Calculated properties

| Compound | Symmetry | Theory | r2SCAN SHC [ħ/e S/cm] |
|---|---|---|---|
| Sb3OTe3 | P63/m | r²SCAN, intrinsic part, bands filled at 300 K | 151 |